Compound  System  Theory  Remark  Segregation energy of Ga from the film's middle, negative if favorable [eV per Ga]
freestanding (110)-oriented rutile TiO2 (P42/mnm) film 6 cation layers thick  bare 2×1 supercell of 38 Å² with 2 Ga substituting for Ti and 1 O vacancy, dopants in cation layer 2 from the surface  LDA on r2SCAN+rVV10 geometries  the same calculation in r2SCAN+rVV10 missed its lab check  0.044
freestanding ZrO2 membrane with (100) faces and 6 cation layers, derived from the polar oIII polymorph (Pca2_1)  gallium substituted for zirconium in the second cation layer, 2 Ga and 1 oxygen vacancy per 51 Å² (1×2) cell, bare surfaces, polar axis along c  r2SCAN on r2SCAN+rVV10 geometries  the same calculation in r2SCAN+rVV10 missed its lab check; includes the doped film's leaving its phase; the doped film is only metastable with the dopants in the middle  -0.636